Simulation summary

With r²SCAN, we obtain for the point defect H_i⁰ in KCsSeF6 (P312) (27-atom host supercell) a net spin moment of the cell of 1 μB and a largest spin moment on one atom of 0.380 μB. Calculations on the point defect O_F (6-fold site) in Rb3NiF7 (rubidium nickel fluoride) (P4/mbm) (site fraction 1/28) with r²SCAN+rVV10 (remark: doubtful: the moment doesn't fit the electron count, so bands are partly filled on this k-mesh) yield a net spin moment of the cell of 1.775 μB and a largest spin moment on one atom of 1.363 μB. With r²SCAN+rVV10, we obtain for the point defect Ni_Cr (site 2 of 2) in MnCr2SnO6 (manganese chromium tin oxide) (R3) (site fraction 1/8) a net spin moment of the cell of 4 μB and a largest spin moment on one atom of 4.239 μB. With HSE06, we obtain for the point defect V_Na⁰ (site 2 of 2) in Na2LiScCl6 (sodium lithium scandium chloride) (R3) (40-atom host supercell) a net spin moment of the cell of 1 μB and a largest spin moment on one atom of 0.091 μB.